Calculated properties

r²SCAN gives Co2PdTe4 in Fd-3m a Tc assuming an effective Coulomb repulsion μ* of 0.10 of 0.18 K and a Tc assuming an effective Coulomb repulsion μ* of 0.16 of 0.00 K.

r2SCAN+U predicts that ZnNiFe4O8 in R3m (at 600 K) has a third- to second-order force ratio F3/F2 in percent at classical thermal displacements of 24, a percentage contribution of four-phonon processes to the scattering of heat-carrying phonons of 9 and a percentage of κ_lat carried by phonon coherences of 7.

r²SCAN predicts that KPr(SO4)2 in P-1 has a static dielectric constant ε0 of 8.2.

r2SCAN+U gives CoAlO3 in R-3 a static dielectric constant ε0 of 9.8.